clean germanium (111) surface with a 2×2 array of adatoms, reaction SiH2Cl2(g) → SiH2Cl* + Cl* (dissociative adsorption; SiH2Cl goes to the Ge rest atom and Cl to the Ge adatom) at an adatom and the nearest rest atom (bare Ge and bare Ge), 1.66 nm² slab cell
functional: transition-state theory on HSE06-D3(BJ)//r2SCAN+rVV10
remark: r2SCAN+rVV10 missed its lab check on barriers
log10(rate/s⁻¹) per free site from the gas at 1 Torr, 300 °C: 1.4
log10(rate/s⁻¹) per free site from the gas at 1 Torr, 400 °C: 1.3
log10(rate/s⁻¹) per free site from the gas at 1 Torr, 500 °C: 1.3
log10 of the surface reaction rate constant in s⁻¹, starting from the adsorbed state, at 300 °C: 7.5
log10 of the surface reaction rate constant in s⁻¹, starting from the adsorbed state, at 400 °C: 8.1
log10 of the surface reaction rate constant in s⁻¹, starting from the adsorbed state, at 500 °C: 8.5

gas-phase dissociative ionization e⁻ + IrMe(CO) → Ir(CO)⁺ + CH3 + 2 e⁻
functional: B2GP-PLYP-D3(BJ)//ωB97X-D3(BJ)
remark: not checked against measurements; includes a large, rough spin-orbit shift
thermodynamic threshold (T = 0 K): 11.18 eV

B-ditantalum pentoxide (space group C2/c, #15), Fe at an interstitial site (Fe$_\text{i}$)
functional: DFT-r2SCAN
remark: a lower state may be missing
local magnetic moment on the Fe atom in charge state +3, within its PAW sphere: 4.05 μB
local magnetic moment on the Fe atom in charge state +2, within its PAW sphere: 3.60 μB
local magnetic moment on the Fe atom in charge state +1, within its PAW sphere: 3.20 μB
local magnetic moment on the Fe atom in charge state 0, within its PAW sphere: 2.90 μB

NH$_2$/NH-terminated amorphous Si$_3$N$_4$ (4.3 NH$_2$/nm², 4.3 NH/nm²), (cyclopentadienyl)tris(dimethylamido)hafnium adsorbed on a full inhibitor layer of benzotriazole (bound by benzotriazole + NH2* → C6H4N3* + NH3; 3.4 per nm²), 1.16 nm² surface unit cell, gas-phase pressure of 10 Pa
functional: transition-state theory on optB88-vdW//r2SCAN+rVV10
remark: not checked against measurements; one patch of a glass that a learned potential made; the slab has a lower form; with estimated vibrations
log10 of the equilibrium fractional coverage by the intact molecule at 250 °C, ignoring reactions: -6.4

Cu(111) (clean surface), reaction HfCp(NMe2)3 → C11H22HfN3* + H* (by C-H scission; HfCp(NMe2)3 = (cyclopentadienyl)tris(dimethylamido)hafnium) at a full inhibitor layer of hexafluoroacetylacetone (enol) (bound by Hhfac → C5HO2F6* + ½ H2; 2.7 per nm²), less one molecule per cell,, lateral cell area: 1.48 nm²
functional: r2SCAN+rVV10
remark: an unconfirmed saddle; the inhibitors move aside, over an unknown barrier
length of the reacting C–H bond in the transition-state structure: 1.70 Å
length of the reacting H–Cu bond in the transition-state structure: 1.81 Å
length of the reacting C–Cu bond in the transition-state structure: 2.82 Å

non-crystalline InGaZnO$_4$ formed by cooling at 270 kelvin per picosecond, Ga atom (bonded to 5 O; 3.55 Å from the defect) at an O vacancy holding two H (charge +2; as one H on metal and a hydroxyl; the missing O was bonded to 2 In and 1 Ga; nearest metals Ga at 1.8 Å, In at 2.4 Å, Zn at 2.9 Å, In at 3.0 Å and In at 3.7 Å)
functional: DFT-r2SCAN
remark: such values missed their lab check; a learned potential made the glass
⁷¹Ga quadrupolar coupling constant C_Q: 7.1 MHz
quadrupolar asymmetry parameter η$_Q$: 0.62

zinc blende indium monophosphide (space group F$\bar{4}$3m, #216), In vacancy (V$_\text{In}$), charge -2, spin 1/2, about C3v symmetry, nucleus: P with 3 In at 2.51 to 2.53 Å, 4.0 Å from the atom with the most spin, mean of 3 alike
functional: DD-PBE0 on HSE06 geometries
remark: the isotropic part lacks core polarization
isotropic hfcc a(³¹P): 40.6 MHz
axial hyperfine parameter b of phosphorus-31 (with A∥ = a + 2b): 6.72 MHz

clean α-Al$_2$O$_3$(0001), surface O atom (bonded to 3 Al, and to B of the adsorbate; 0.1 Å above the adsorbate-free surface's top heavy atom) beside intact adsorbed BF3, areal coverage of 0.73 per square nanometer
functional: HSE06 ΔSCF on r2SCAN+rVV10 geometries
remark: its lab check passed, but had no case like this; partly dissociated, with a bond stretched by over 18%
binding energy E$_b$ of the oxygen 1s level with respect to the vacuum level of the surface without adsorbates (calibrated to one measured line): 537.22 eV
O 1s chemical shift referenced to the substrate's own O 1s line: 1.98 eV

fcc calcium metal (space group Fm$\bar{3}$m, #225)
functional: PBEsol + Boltzmann transport
electron-phonon resistivity ρ$_e$-ph at T = 295 K: 9.96 micro-ohm cm
electron-phonon resistivity ρ$_e$-ph at T = 373 K: 12.5 micro-ohm cm
electron-phonon resistivity ρ$_e$-ph at T = 673 K: 19.7 micro-ohm cm

alpha-quartz SiO2 (space group P3221), interstitial Cu, charge +1, atom: O with 2 Si at 1.66 to 1.67 Å and 1 Cu at 1.91 Å, 1.9 Å from the defect
functional: HSE06 ΔSCF on r2SCAN geometries
remark: such values missed their lab check
binding-energy shift of the O 1s photoemission peak from its position in the defect-free material: 1.82 eV

aqueous-phase scission of the indium–antimony bond in In(OH)$_2$(H$_2$O)-SbH$_2$ (a molecular model for InSb) by HCl, 3 additional explicit water molecules, 1 M preassociated etchant, incoming ligand binds to the metal first
functional: LC-ωPBE-D3(BJ)/SMD//B3LYP-D4
remark: this method missed its lab check; the change with temperature is unreliable; the metal has fewer neighbors than in many solids, so may react far more easily than its film; the metal may hold too few waters; ωB97M-V's barriers on metals are below measured ones
log10 of the pseudo-first-order Eyring rate constant per bond in s⁻¹ at 80 °C and 1 mol/L preassociated etchant: -4.7

gas-phase ion-pair formation e⁻ + InMe2(NCO) → InMe2⁺ + NCO⁻ + e⁻
functional: r2SCAN-D4//ωB97X-D3(BJ)
remark: not checked against measurements
thermodynamic threshold (T = 0 K): 6.57 eV